Co substituting for Si at the Σ5 (310)[001] symmetric tilt grain boundary in fluorite CoSi2, 1.12 solute atoms per nm² by RPBE (remark: not checked against measurements; a lower structure may exist) => segregation energy from the same sort of site in bulk CoSi₂ (negative if bound) at the most stable site -1.23 eV